First-principles data

Within r²SCAN on HSE06 geometries, N on O's site next to interstitial Cu in alpha-quartz SiO2 (P3221) (charge +1, spin 1/2, about C1 symmetry, nucleus: Cu with 1 N at 1.82 Å and 3 O at 1.93 to 2.31 Å, part of the defect and with the most spin) (remark: transition-metal guests' couplings missed their lab check; much of the isotropic part may be the PAW potential's error; the orbital term is left out, and may be large) is found to have a ⁶³Cu isotropic hyperfine constant of 637 MHz. a layer of N adatoms on Si-terminated PtSi (011) (axes b < a < c) (supercell area of 1.58 nm²) was studied in rev-vdW-DF2 (remark: not checked against measurements; the surface itself rearranges; at best metastable in rev-vdW-DF2; lies above a mixture of thinner and denser layers in rev-vdW-DF2; may be far too high, as forms that rebuild the surface were set aside), where its ΔEf per adsorbate at 2.5 nm^-2 vs. N₂(g), mean equals 0.59 eV, its ΔEf per adsorbate at 5.1 nm^-2 vs. N₂(g), mean equals 0.64 eV, its ΔEf per adsorbate at 6.3 nm^-2 vs. N₂(g), mean equals 0.61 eV and its ΔEf per adsorbate at 7.6 nm^-2 vs. N₂(g), mean equals 0.63 eV. Within CCSD(T)//ωB97X-D3(BJ), the ionizing collision of an electron with a free PHBr₂ molecule producing PHBr + Br⁺ + 2e (remark: not checked against measurements) is found to have a thermodynamic threshold (T = 0 K) of 14.28 eV. Within HSE06 on r²SCAN geometries, a Ga atom (bonded to 4 O; 3.69 Å from the defect) at an O vacancy holding one H (charge -1; as H on metal; the missing O was bonded to 2 In and 2 Ga; nearest metals In at 1.5 Å, Zn at 1.7 Å, In at 2.3 Å, Ga at 2.8 Å and Ga at 3.7 Å) in amorphous In-Ga-Zn oxide (In:Ga:Zn = 4:2:3) (remark: such values missed their lab check; a learned potential made the glass; metals trap two of the electrons, and in HSE06 such forms are almost never as stable as charge +1; the sign means little, as η is near 1) is found to have a C_Q(⁷¹Ga) of -18.6 MHz. the reaction hfac* + N2H4* → Hhfac* + NH2NH* on Rh(111) (Hhfac: hexafluoroacetylacetone (enol), hfac: hexafluoroacetylacetonate) was studied in harmonic transition-state theory on r²SCAN+rVV10//rev-vdW-DF2 (remark: the same calculation in rev-vdW-DF2 missed its lab check on barriers; the saddle has no imaginary mode on a rigid slab; a lower minimum lies just before the saddle; the slab's lower magnetic state isn't used), where its log10 of the forward rate constant in s⁻¹ at 200 °C, per site at unit coverages equals 13.0, its log10 of the forward rate constant in s⁻¹ at 300 °C, per site at unit coverages equals 12.7 and its log10 of the forward rate constant in s⁻¹ at 400 °C, per site at unit coverages equals 12.5. an isolated neutral H–Ti atom pair (ΔE = E_pair − ΣE_atom, lowest electronic state identified) was studied in scalar-relativistic CCSD(T) (remark: not checked against measurements), where its pair potential V(r) at r = 0.25 Å equals 373.0 eV, its pair potential V(r) at r = 0.3 Å equals 256.7 eV, its pair potential V(r) at r = 0.35 Å equals 180.1 eV, its pair potential V(r) at r = 0.4 Å equals 128.5 eV, its pair potential V(r) at r = 0.45 Å equals 92.92 eV and its pair potential V(r) at r = 0.5 Å equals 68.29 eV. the gas-phase dissociation PH2Br → PH2 + Br was studied in r²SCAN-D4//ωB97X-D3(BJ) (remark: not checked against measurements), where its D_0 equals 2.69 eV. An O atom (neighbours In at 2.08 Å (which has 5 O), In at 2.12 Å (6 O), In at 2.14 Å (6 O)) in amorphous In₂O₃ (quenched sample no. 2, free of defects, convolved with a 1 eV broadening function, energies calibrated on the observed peak of ZnO) was studied in r²SCAN with a full core hole (remark: not checked against measurements; a learned potential made the glass), where its oxygen K-edge photoabsorption cross section at peak 1 of 2 equals 0.91 Mb and its O K-edge absorption cross section at the 2nd of 2 peaks equals 0.80 Mb. The reaction O-H* + Ru(tmm)(CO)3 → O-Ru(CO)3(tmm·H)* (Ru(tmm)(CO)3 = tricarbonyl(trimethylenemethane)ruthenium) at a full inhibitor layer of bis(dimethylamino)dimethylsilane (bound by SiMe2(NMe2)2 + H* → SiC4H12N* + C2H7N; 2.3 per nm²), less one molecule per cell, on hydroxylated m-ZrO₂(-111) slab carrying 4.5 bridging OH per nm² (surface cell area 1.33 nm²) was studied in optB88-vdW//r²SCAN+rVV10 (remark: not checked against measurements), where its transition-state energy relative to the separated reactants equals 0.13 eV, its activation barrier from the adsorbed state equals 1.24 eV, its change in transition-state energy due to the inhibitor (inhibited − uninhibited, most favorable site on each) equals 0.00 eV and its E(adsorbed products) − E(separated reactants) equals -0.51 eV. Within r²SCAN + Boltzmann transport with electron-phonon scattering, CaSn (Cmcm, orthorhombic) (with b the longest axis and c the shortest) (remark: this method missed its lab check on Hall coefficients for a constant mean free path) is found to have a low-field Hall coefficient R0 for H ∥ a at T = 295 K of -11.5 ×10⁻¹⁰ m³/C, an ordinary Hall effect (OHE) coefficient in a weak b-axis magnetic field at 295 K (negative for electrons) of 8.89 ×10⁻¹⁰ m³/C, a 295 K low-field ordinary Hall coefficient (B along c, electrons negative, holes positive) of -0.401 ×10⁻¹⁰ m³/C and an ordinary ⟨RH⟩ (295 K, B → 0, orientation average) of -0.995 ×10⁻¹⁰ m³/C. CH₃NHCH₂CH₂* → CH₃NHCH₂CH* + H* on Ni(111) was studied in RPBE//rev-vdW-DF2, where its reaction barrier measured from the adsorbed reactant equals 0.66 eV. gaseous VI (name: vanadium monoiodide) was studied in PBE0-D3(BJ)//ωB97X-D3(BJ) (remark: not checked against measurements), where its adiabatic ionisation potential (AIP) equals 7.27 eV. CCHC adsorbed on Ru(0001) precovered with 9.8 O per nm² (1.02 nm² cell) was studied in rev-vdW-DF2, where its shortest C-Ru distance (adsorbate C, surface Ru) equals 2.00 Å, its d_C–C of the adsorbed species equals 1.44 Å and its C–H bond distance in the adsorbate equals 1.10 Å. Within HSE06 on r²SCAN geometries, an In atom (neighbours O at 2.05, 2.08, 2.16, 2.19 and 2.29 Å; nearest metal In at 3.14 Å; 4.93 Å from the defect) at an O vacancy (charge +1; the missing O was bonded to 1 In, 1 Ga and 2 Zn; nearest metals Ga at 1.8 Å, Zn at 1.9 Å, In at 2.5 Å, Zn at 2.8 Å and Ga at 3.6 Å) in a-InGaZnO₄ cooled at a rate of 3 × 10¹² K/s (remark: not checked against measurements; a learned potential made the glass; it may ionize in a larger cell; this method's Ga and In couplings were 30 to 70% too small in two measured radicals; the isotropic part lacks core polarization; this form is never the stable one in HSE06) is found to have a ¹¹⁵In isotropic hyperfine coupling constant of 168 MHz, a principal value of A(¹¹⁵In) with the smallest magnitude of 165 MHz, a principal value of A(¹¹⁵In) with the second-largest magnitude of 165 MHz and a largest-magnitude principal value of the ¹¹⁵In hyperfine tensor of 175 MHz. Within ωB97M-V//ωB97X-D3(BJ), the gas-phase dissociative electron attachment e⁻ + SiH3(OtBu) → SiH2(OtBu) + H⁻ (remark: not checked against measurements) is found to have a thermodynamic threshold (T = 0 K) of 3.17 eV. Within HSE06-D3(BJ)//r²SCAN+rVV10, the reaction OH* + phenol → OPh* + H2O on OH-terminated amorphous Al₂O₃ (7.2 OH nm⁻²) (surface cell area 1.11 nm²) (remark: r2SCAN+rVV10 missed its lab check on barriers; one patch of a glass that a learned potential made; the slab has a lower form) is found to have a transition-state energy relative to the separated reactants of -0.45 eV.